Calculations on Pt3Pd5 in Cmm2 (+2% biaxial strain in the (001) plane, other dimensions held) with GGA-PBEsol (remark: doubtful) yield a strain energy per atom of 18.10 meV per atom.
Calculations on Rb₂TaNbO₆ in No. 123 (shear strain of +1.8% between the [110] and [001] directions) with GGA-PBE yield a strain energy per atom of 1.435 meV per atom and a τ_shear of 1.893 GPa.
Calculations on Pt in No. 225 ((001)-plane biaxial strain: -1.5%, cell clamped out of plane) with PET-OMAD-S (machine-learned potential) yield a strain energy per atom of 12.17 meV per atom and an average in-plane stress (tensile positive) of -9.104 GPa.
Calculations on tetragonal YOCl in P4/nmm (+4.5% biaxial strain in the (110) plane, other dimensions held) with PET-OMat-S+D3(BJ) (machine-learned potential) yield a strain energy per atom of 35.92 meV per atom and an average in-plane stress (tensile positive) of 6.660 GPa.
Calculations on CdHgSeTe in No. 156 (-3% biaxial strain parallel to (0001)) with PBE+SOC yield a strain energy per atom of 13.38 meV per atom and an average in-plane stress (tensile positive) of -2.188 GPa.
With SevenNet-l3i5 (machine-learned potential), we obtain for LaTi₂BiO₆ in No. 155 (+0.8% biaxial strain parallel to (0001)) a strain energy per atom of 1.086 meV per atom and an average in-plane stress (tensile positive) of 1.740 GPa.
Calculations on ordered Ta₀.₅Nb₀.₅C in No. 166 ((0001)-plane biaxial strain: -1.5%, cell clamped out of plane) with LDA (remark: doubtful) yield a strain energy per atom of 12.88 meV per atom.
With GGA-PBE, we obtain for ordered Hg₀.₅Zn₀.₅Se in No. 156 (-1% biaxial strain parallel to (0001)) a strain energy per atom of 1.718 meV per atom and an average in-plane stress (tensile positive) of -0.853 GPa.
Calculations on calcite-type AlBO₃ ((0001)-plane biaxial strain: +3%, cell clamped out of plane) with vdW-DF-C09 yield a strain energy per atom of 26.89 meV per atom and an average in-plane stress (tensile positive) of 16.73 GPa.
Calculations on CaH₁₂O₆Br₂ in No. 150 (-1% [0001] uniaxial strain) with MACE-MPA-0 (machine-learned potential) yield a strain energy per atom of 0.085 meV per atom and a tension-positive uniaxial stress of -0.244 GPa.
With rSCAN, we obtain for ordered Al₀.₅Ga₀.₅P in No. 115 (-2.25% [110] uniaxial strain) a strain energy per atom of 3.106 meV per atom and a tension-positive uniaxial stress of -2.107 GPa.
Calculations on Ga₄AlAs₄Sb in No. 44 (-2.4% [001] uniaxial strain) with GGA-PBEsol yield a strain energy per atom of 2.983 meV per atom and a tension-positive uniaxial stress of -1.595 GPa.
Calculations on Ga₆AsSb₅ in No. 8 (shear strain of +0.75% between the [001] and [010] directions) with GGA-PBE yield a strain energy per atom of 0.098 meV per atom and a τ_shear of 0.152 GPa.
Calculations on Ta₅NbN₆ in No. 8 (+2% [100] uniaxial strain) with GGA-PBEsol yield a strain energy per atom of 6.128 meV per atom and a tension-positive uniaxial stress of 8.610 GPa.
With PET-MAD-S 1.6 (machine-learned potential), we obtain for ScGaAl2N4 in Pm (+2.25% uniaxial strain along [010]) a strain energy per atom of 4.501 meV per atom and a tension-positive uniaxial stress of 5.472 GPa.
Calculations on monoclinic InGaO₃ (-1% [010] uniaxial strain) with PBE+D4 yield a strain energy per atom of 0.846 meV per atom and a tension-positive uniaxial stress of -2.154 GPa.